Calculated properties

1. O diffusing along the Rh(111)/TiN(111) CSL interface (N termination), commensurate 16:13 interface supercell, rotated 13.9°, TiN strained -0.4%/-0.4%: GGA-PBEsol (remark: the same calculation in r2SCAN missed its lab check; an idealized interface; metastable, as the host can rebuild around the defect) energy of the interstitial O above the most stable state of O there 0.69 eV